{"compound": "amorphous Ta2O5 with 4.7 OH per nm²", "system": "reaction [C6H5N]H* + Ru(EtCp)2 → [C6H5N]Ru(EtCp)* + EtCpH (Ru(EtCp)2 = bis(ethylcyclopentadienyl)ruthenium) at a full inhibitor layer of aniline (bound by aniline + OH* → C6H6N* + H2O; 3.9 per nm²), less one molecule per cell,, 1.27 nm² cell, gas at 10 Pa", "method": "transition-state theory on rev-vdW-DF2//r2SCAN+rVV10", "remark": "not checked against measurements; crowded by its periodic images; one patch of a glass that a learned potential made; the slab has a lower form; with estimated vibrations", "decadic logarithm of the rate coefficient in s⁻¹ for reaction out of the adsorbed state at 250 °C": -14.1}
{"compound": "diamond cubic Si", "space_group": "Fd-3m", "system": "Au on Si's site next to interstitial C, charge -2, spin 1/2, about Cs symmetry, nucleus: Si with 1 C at 1.81 Å and 3 Si at 2.34 to 2.42 Å, 1.81 Å from the atom with the most spin", "method": "DD-PBE0 on HSE06 geometries", "remark": "another electronic state than HSE06's", "spin-up minus spin-down electron count in the atom's Voronoi cell [electrons]": 0.004}
{"compound": "Cl substituting for one Ir atom at a depth of 4.4 Å in Al/Ir-terminated IrAl(110)", "method": "RPBE on rescaled rev-vdW-DF2 geometries", "remark": "the same calculation in rev-vdW-DF2 missed its lab check on pure metals", "E_f(Cl_Ir) vs. HCl(g) − 0.5 H2(g) and solid Ir [eV]": 5.75}
{"compound": "breaking of the Ge-Ge bond by HF in aqueous solution (SiGe modeled as the cluster Ge(GeH3)(SiH3)(OH)-GeH3)", "system": "3 further explicit waters, etchant at 1 mol/L, an alternative to the lowest path found, direct path with no adduct", "method": "r2SCAN-D4/SMD//B3LYP-D4", "remark": "this method missed its lab check; rough, as a constrained structure stands in for a saddle; ωB97M-V's barriers for Ge and SiGe are far above those from measured etch rates", "ΔG‡(25 °C, largest rise from reactants or any earlier minimum) [kJ/mol]": 135.5}
{"compound": "ScRuSi", "space_group": "P-62m", "system": "r2SCAN structure", "method": "PBEsol + Boltzmann transport with a constant relaxation time", "remark": "the same calculation in r2SCAN missed its lab check on Hall coefficients for a constant mean free path; the mean Hall coefficient's sign depends on the scattering that is assumed; so anisotropic that a polycrystal's value can lie far from the mean", "normal Hall coefficient at 295 K (low field along a, negative for n-type conduction) [×10⁻¹⁰ m³/C]": 6.95, "low-field ordinary Hall coefficient R_H at 295 K for B ∥ c [×10⁻¹⁰ m³/C]": 5.74, "295 K ordinary Hall coeff. (low field, avg. over directions, − for electrons, + for holes) [×10⁻¹⁰ m³/C]": 6.54}
{"compound": "GaN:Si (P63mc, [Si] = 2.7×10²¹ cm⁻³, 6.25% of N sites)", "system": "periodic array of neutral dopants, at the undoped r2SCAN lattice, no spin-orbit coupling", "method": "HSE06 on r2SCAN geometries", "remark": "not checked against measurements; the valence band edge is ill-defined", "calculated mean energy of the second-lowest minority-spin impurity band in the gap (above the valence band edge) [eV]": 1.15, "calculated bottom of the second-lowest minority-spin impurity band in the gap (above the valence band edge) [eV]": 0.84, "calculated top of the second-lowest minority-spin impurity band in the gap (above the valence band edge) [eV]": 2.78, "filling of the second-lowest minority-spin impurity band in the gap [%]": 89, "share on Si of the second-lowest minority-spin impurity band in the gap [%]": 25, "share of the second-lowest minority-spin intragap impurity band carried by the host atoms adjacent to the Si dopant [%]": 31}
{"compound": "non-crystalline In-Ga oxide of metal composition In:Ga = 3:1", "system": "In atom (bonded to 5 O and 1 H; to 6 O without the defect; 2.25 Å from the defect) at an O vacancy holding two H (charge +2; as one H on metal and a hydroxyl; the missing O was bonded to 3 In; nearest metals In at 1.8 Å, In at 2.2 Å, In at 2.3 Å, In at 3.7 Å and In at 3.7 Å)", "method": "r²SCAN", "remark": "not checked against measurements; a learned potential made the glass; without the cell's charged background, about 0.2 eV higher per unit of positive charge; with the core hole its sign may differ", "initial-state chemical shift of the In 1s binding energy from its mean in the defect-free film [eV]": 0.20, "initial-state indium 1s core-electron binding energy minus that of the same atom without the defect [eV]": 0.68}
{"compound": "a-InGaZnO (In:Ga:Zn = 2:2:1)", "system": "O atom (bonded to 2 Ga and 1 Zn; 2.92 Å from the defect) at interstitial H (charge +1; as a hydroxyl; nearest metals In at 2.6 Å, Ga at 2.6 Å, In at 2.7 Å, Ga at 2.7 Å and Ga at 3.0 Å)", "method": "LAK on r2SCAN geometries", "remark": "such values missed their lab check; a learned potential made the glass", "C_Q (e²qQ/h) of ¹⁷O [MHz]": 5.60}
{"compound": "the reaction 2 RuH2(PF3)4(g) + 3/2 Si2H6(g) → Ru2Si3(s) + 8 PF3(g) + 13/2 H2(g)", "method": "r2SCAN+rVV10//rev-vdW-DF2", "remark": "this method missed its lab check, putting depositions too far uphill", "ZPE-uncorrected reaction energy (electronic energies only) [eV]": 2.51, "free energy change of the reaction at 200 °C, 1 bar of each gas [eV]": -5.29, "free energy change of the reaction at 300 °C, 1 bar of each gas [eV]": -6.76, "free energy change of the reaction at 400 °C, 1 bar of each gas [eV]": -8.21}
{"compound": "(Al, Mo) co-doped rutile TiO2 with 2 Al and 1 Mo on Ti sites in 8 formula units", "system": "lowest arrangement found, stress-free, space group Imm2, the ideal rutile cell's axes a ≤ b, single domain at 0 K and fixed strain", "method": "r2SCAN+rVV10 with PBEsol's Born charges and ε∞", "remark": "this method missed its lab check; the cell is polar, so this may be a frozen ferroelectric's response; undoped rutile TiO2 comes out much too soft", "lowest principal value of the static dielectric constant κ": 25.1, "median eigenvalue of the static permittivity tensor ε_s": 40.2, "maximum static dielectric eigenvalue ε_max": 45.0}
{"compound": "amorphous In-Ga-Zn oxide (In:Ga:Zn = 2:1:2)", "system": "O atom (neighbours In at 2.14 Å (which has 5 O), In at 2.15 Å (6 O), In at 2.18 Å (6 O), Ga at 2.28 Å (5 O)), defect-free, quenched sample 4, 1 eV broadening, energy scale calibrated to ZnO's measured peak", "method": "r2SCAN with half a core hole", "remark": "not checked against measurements; a learned potential made the glass", "maximum cross-section σ_max of the 1st of 4 O K-edge absorption peaks [Mb]": 1.09, "peak absorption cross section at the oxygen K edge (2nd peak out of 4) [Mb]": 0.96, "maximum cross-section of the 3rd of 4 peaks in the O K-edge absorption spectrum [Mb]": 0.83, "O K-edge absorption cross section at the 4th of 4 peaks [Mb]": 0.38}
{"compound": "the reaction BF2* → BF* + F* on Ru(0001)", "method": "harmonic transition-state theory on optB88-vdW//rev-vdW-DF2", "remark": "the same calculation in rev-vdW-DF2 missed its lab check on barriers", "log10 k_fwd (s⁻¹) at 200 °C": 5.2, "log10 k_fwd (s⁻¹) at 300 °C": 6.6, "log10 k_fwd (s⁻¹) at 400 °C": 7.5, "log₁₀(k_−1/s⁻¹), reverse step, per site with θ = 1 for each reacting adsorbate, T = 300 °C": 8.1}
{"compound": "the reaction Ir(CH3C(O)CC(CH3)O)(CO)2* → Ir(CO)2* + CH3C(O)CC(CH3)O* on Ir(211)", "method": "rev-vdW-DF2", "remark": "this method missed its lab check", "activation barrier relative to the adsorbed reactant [eV]": 0.37}
{"compound": "cyclo[CH(SiI2)CHCHCHCH] adsorbed on Ni/Si-terminated NiSi(010) (axes b < a < c)", "method": "RPBE//rev-vdW-DF2", "remark": "the same calculation in rev-vdW-DF2 missed its lab check; a bond is so stretched that an adsorbate may be little more than its pieces", "formation energy with HI(g), SiH4(g), CH4(g) and H2(g) as reference species [eV]": 4.20}
{"compound": "an O vacancy near the interface of amorphous Al2O3 on amorphous InGaZn4O7", "system": "0.7 Å into the amorphous Al2O3 from interface 1", "method": "HSE", "remark": "one site in one model; one charge is only metastable; includes a wider rearrangement of the stack; a lower structure may be missing; this method missed its lab check", "E(+2/+1) − E_V, with E_V of amorphous InGaZn4O7 [eV]": 3.93, "E(+2/0) − E_V, with E_V of amorphous InGaZn4O7 [eV]": 3.21}
{"compound": "gas-phase ligand-exchange reaction BCl3 + Al(CH3)3 → BCl2CH3 + Al(CH3)2Cl", "method": "PBE0-D3(BJ)//ωB97X-D3(BJ)", "remark": "not checked against measurements", "activation enthalpy ΔH‡ at 298 K for the singlet pathway from isolated reactants [kJ/mol]": -4.5}
{"compound": "the gas-phase dissociation Mo(NtBu)2Br2 → Mo(NtBu)2Br + Br", "method": "ωB97M-V//ωB97X-D3(BJ)", "remark": "not checked against measurements", "BDE at 0 K [eV]": 3.45}
{"compound": "non-crystalline In-Zn oxide of metal composition In:Zn = 2:1", "system": "In atom (with a share of the trapped electrons; neighbours O at 2.16, 2.17, 2.31 and 2.36 Å; nearest metal In at 3.04 Å; 2.89 Å from the defect) at interstitial H (charge -1; as a hydroxyl; nearest metals In at 2.3 Å, Zn at 2.3 Å, In at 2.4 Å, In at 2.5 Å and In at 2.9 Å)", "method": "LAK ΔSCF on r2SCAN geometries", "remark": "not checked against measurements; a learned potential made the glass; it may ionize in a larger cell; metals trap two of the electrons, and in HSE06 such forms are almost never as stable as charge +1; includes a lasting rearrangement of the glass; without the cell's charged background, about 0.2 eV higher per unit of positive charge", "ΔBE(In 3d) relative to the In mean in the defect-free film [eV]": -0.70}
{"compound": "gas-phase dissociation RuCpCl⁺ → RuCl⁺ + Cp", "method": "ωB97M-V//ωB97X-D3(BJ)", "remark": "not checked against measurements; unsure, as CCSD(T) disagrees", "dissociation energy (T = 0 K) [eV]": 4.74}
{"compound": "IrAl(001)/BaTiO3(001)/IrAl(001) capacitor (P4mm film, Ir-terminated electrodes) under short-circuit boundary conditions", "system": "16 cation planes thick, ending in TiO2 below and BaO above, CsCl-type IrAl strained to fit the film, abrupt single-domain model, polarized away from the top interface, at the interface that the polarization points toward", "method": "r2SCAN+rVV10", "remark": "not checked against measurements; the electrode is strained by up to 6.2%", "number of contacts per unit area between film O and electrode Ir atoms [per nm²]": 12.7, "minimum d(O–Ir) across the interface (film O, electrode Ir) [angstrom]": 2.08, "mean contact distance between the film's oxygen and the electrode's iridium atoms [angstrom]": 2.08, "number of contacts per unit area between film Ti and electrode Ir atoms [per nm²]": 25.4, "minimum d(Ti–Ir) across the interface (film Ti, electrode Ir) [angstrom]": 2.77, "mean contact distance between the film's titanium and the electrode's iridium atoms [angstrom]": 2.77}
{"compound": "180° ferroelectric domain wall lying in the (21-30) plane of wurtzite CuBr", "system": "an IDB* with a kink every 2½ cells, whose step moves those kinks", "method": "r2SCAN+rVV10", "remark": "not checked against measurements", "ΔP between the adjacent domains [μC cm⁻²]": 60.5}
{"compound": "amorphous Si3N4 with 4.3 NH2 and 4.3 NH per nm²", "system": "reaction Ru(tmm)(CO)3 → Ru(tmm)(CO)2* + CO (Ru(tmm)(CO)3 = tricarbonyl(trimethylenemethane)ruthenium) at a full inhibitor layer of hexafluoroacetylacetone (enol) (bound by Hhfac + NH2* → C5HO2F6* + NH3; 1.7 per nm²), less one molecule per cell,, 1.16 nm² cell", "method": "rev-vdW-DF2//r2SCAN+rVV10", "remark": "not checked against measurements; its edge-sharing tetrahedra may be unusually reactive; one patch of a glass that a learned potential made; the slab has a lower form", "reaction energy with the products still adsorbed, referenced to the separated reactants [eV]": 0.64, "reaction energy to the fully separated products, referenced to the separated reactants [eV]": 0.86}
{"compound": "reaction SeO2(OH)2(g) → SeO2(OH)(g) + OH(g)", "method": "PBE0-D3(BJ)//ωB97X-D3(BJ)", "remark": "not checked against measurements", "BDE at 0 K [eV]": 2.68}
{"compound": "cubic nickel monoaluminide", "space_group": "Pm-3m, #221", "system": "freestanding 1.07-nm-thick (111)-oriented thin film, 13 atomic layers, both faces Al-terminated, 300 K, current along [10-1]", "method": "PBEsol on rescaled r2SCAN geometries", "remark": "not checked against measurements", "G_ball/W (ΔE_F = -0.2 eV) [G₀/nm]": 11.1, "G_ball/W (ΔE_F = -0.1 eV) [G₀/nm]": 10.3, "G_ball/W (ΔE_F = +0.1 eV) [G₀/nm]": 10.6, "G_ball/W (ΔE_F = +0.2 eV) [G₀/nm]": 11.6}
{"compound": "the gas-phase reaction Ni(tmeda)Cl2 → Ni(tmeda)Cl + Cl", "system": "tmeda: tetramethylethylenediamine", "method": "rev-vdW-DF2//PBE0-D3(BJ)", "remark": "not checked against measurements", "reaction enthalpy Δ_rH at T = 298 K [kJ/mol]": 311.7}
{"compound": "one H2S molecule on free-standing monolayer h-BN with a six-atom hole (one ring) whose 6 rim atoms each carry one H", "method": "r2SCAN+rVV10", "remark": "r2SCAN+rVV10 missed its lab check on the few such cases measured", "permeation transition-state energy relative to the gas phase [eV]": 2.06, "ΔE_ads in the physisorption well (negative when bound) [eV]": -0.219, "permeation barrier from the physisorbed state [eV]": 2.28}
{"compound": "gaseous Mo(O)HCl⁻", "system": "doublet, anion of: chlorohydridooxomolybdenum", "method": "ωB97X-D3(BJ)", "harmonic wave number ν̃ of vibration 1 of 6 in order of increasing energy [cm-1]": 163, "harmonic wave number ν̃ of vibration 2 of 6 in order of increasing energy [cm-1]": 284, "harmonic wave number ν̃ of vibration 3 of 6 in order of increasing energy [cm-1]": 334, "harmonic wave number ν̃ of vibration 4 of 6 in order of increasing energy [cm-1]": 600, "harmonic wave number ν̃ of vibration 5 of 6 in order of increasing energy [cm-1]": 1048, "harmonic wave number ν̃ of vibration 6 of 6 in order of increasing energy [cm-1]": 1706}
{"compound": "first intermediate in the aqueous cleavage of the Si-O bond of Si(OSiH3)3-OH (a cluster model of SiO2) by NH2OH (by its O)", "system": "3 further explicit waters, etchant at 1 mol/L, associative path; at this point: adduct", "method": "ωB97M-V/SMD//B3LYP-D4", "Si-O Wiberg bond order (bond to the leaving group)": 0.71, "IAO charge on the central Si atom [e]": 1.85, "IAO atomic charge on the departing O atom [e]": -0.90}
{"compound": "vacant O site near the amorphous SiO2/monolayer MoS2 interface", "system": "2.5 Å into the amorphous SiO2 from interface 1, total charge 0, reaction: Si-Si + H2O → Si-OH + H-Si", "method": "RPBE + transition-state theory with a kT/h prefactor", "remark": "one path at one site in one model; the reactants have a lower arrangement; not checked against measurements", "log10 k_f (k_f in s⁻¹, ZPE-corrected) at 125 °C": 0.8, "log10 k_f (k_f in s⁻¹, ZPE-corrected) at 400 °C": 6.0}
{"compound": "non-crystalline In-Zn oxide of metal composition In:Zn = 1:5", "system": "In atom (with a share of the trapped electrons; neighbours O at 2.10, 2.21 and 2.23 Å; nearest metal Zn at 2.60 Å; 4.26 Å from the defect) at interstitial H (charge -1; as a hydroxyl; nearest metals Zn at 2.3 Å, Zn at 2.3 Å, Zn at 2.6 Å, Zn at 2.7 Å and Zn at 2.9 Å)", "method": "r²SCAN", "remark": "a learned potential made the glass; it may ionize in a larger cell; metals trap two of the electrons, and in HSE06 such forms are almost never as stable as charge +1", "sphere-projected s population difference for the same atom (defective minus defect-free)": 0.19}
{"compound": "Pt diffusion along the Σ5 (210)[001] symmetric tilt grain boundary in fcc Cu", "method": "r²SCAN", "remark": "this method missed its lab check", "activation enthalpy of diffusion in the [001] direction, including any defect formation enthalpy [eV]": 1.27, "activation enthalpy of diffusion in the [1-20] direction, including any defect formation enthalpy [eV]": 1.32, "minimum activation energy over directions, referenced to bulk diffusion [eV]": -1.04, "segregation-corrected activation energy difference, Q_gb + E_seg − Q_bulk (easiest direction) [eV]": -1.39}
{"compound": "reaction SiCl3N(CH3)2* → SiCl2N(CH3)2* + Cl* on Si-terminated ZrSi2(021) (axes c < a < b)", "method": "harmonic transition-state theory on RPBE//rev-vdW-DF2", "remark": "the reactant is unbound in this method, so this means little", "log10 k_fwd (s⁻¹) at 200 °C": 3.3, "log10 k_fwd (s⁻¹) at 300 °C": 4.9, "log10 k_fwd (s⁻¹) at 400 °C": 6.0}